{"formula": "Si(001)-(2×1) with all other surface sites capped by H", "case": "reaction Ge2H6(g) → GeH3* + GeH3* (dissociative adsorption) at neighbouring atoms of two dimers in one row (bare Ge and bare Ge), 2.36 nm² slab cell", "xc": "r2SCAN+rVV10", "Ge-Ge distance at the transition state (a bond that the reaction forms, shorter of two) [Å]": 2.79, "Ge-Ge distance at the transition state (a bond that the reaction forms, longer of two) [Å]": 2.97, "transition-state interatomic distance of the Ge–Ge bond broken in the reaction [Å]": 2.58, "lower bound on the magnitude of the imaginary frequency at the transition state [cm-1]": 112}